DFT results

r²SCAN on r²SCAN+rVV10 geometries run on unsupported (111) nanosheet comprising 5 cationic layers of c-ZrO2 (Fm-3m), with 1 HF taken up on each face per 45 Å² cell (remark: not checked against measurements; the film left that phase as it relaxed, and what it became depends on the search) finished: surface excess energy per unit area relative to the parent crystal and gaseous HF at 0 K, averaged over both sides = 0.102 J/m2, E_rel w.r.t. monoclinic P21/c bulk and HF(g) at 0 K = 196.0 meV per cation
HSE06 on r²SCAN+rVV10 geometries run on unsupported (001) nanosheet comprising 6 cationic layers of orthorhombic Pca21-HfO2, polar axis c, at -3% biaxial strain, bare, faces named by its polarization as cut (remark: not checked against measurements; the film left that phase as it relaxed, and what it became depends on the search) finished: (E_slab − N·E_bulk)/(2A), with E_bulk at the same strain as the slab = 1.207 J/m2, ΔE vs. unstrained bulk m-phase (P21/c) = 485.5 meV per cation
r²SCAN+rVV10 run on a free-standing (100) film of 2 cation layers cut from α-PbO2-type (Pbcn) GeO2, indexed on a 4.3 × 5.3 × 4.8 Å cell, bare (remark: not checked against measurements; the film left that phase as it relaxed, and what it became depends on the search) finished: surface excess energy per unit area relative to the parent crystal, averaged over both sides = 1.872 J/m2, energy relative to bulk rutile (P42/mnm) = 1584.5 meV per cation, magnitude of the vacuum-level step across the film = 0.00 eV
r²SCAN on r²SCAN+rVV10 geometries run on unsupported (001) nanosheet comprising 6 cationic layers of orthorhombic Pca21-Hf0.5Zr0.5O2, polar axis c, Hf and Zr in alternate planes, with 2 H2O taken up on each face per 26 Å² cell, faces named by its polarization as cut (remark: not checked against measurements; the film left that phase as it relaxed, and what it became depends on the search) finished: surface excess energy per unit area relative to the parent crystal and gaseous H2O at 0 K, averaged over both sides = -0.201 J/m2, E_rel w.r.t. monoclinic P21/c bulk and H2O(g) at 0 K = 0.1 meV per cation
one-shot HSE06 on r²SCAN+rVV10 orbitals and geometries run on free-standing wurtzite (P6_3mc) AlN(0001) slab with 6 cation layers, 2×2 cell, with 1 × (F⁻ added on the positive face and H⁺ added on the negative face) per 33 Å² cell, faces named by its polarization as cut (remark: not checked against measurements; the film left that phase as it relaxed, and what it became depends on the search) finished: surface excess energy per unit area relative to the parent crystal and gaseous HF at 0 K, averaged over both sides = 1.583 J/m2, E − E(bulk P63mc wurtzite + free HF) at 0 K = 274.4 meV per cation